PBE+rVV10L run on cubic Ba2ZrPbO6 in Fm-3m, (001) biaxial strain, ε_∥ = -3%, ε_⊥ = 0 (remark: doubtful) finished: average electron effective mass = 0.37 m_0
GGA-PBE run on rhombohedral calcium zirconate in R-3 finished: average electron effective mass = 1.92 m_0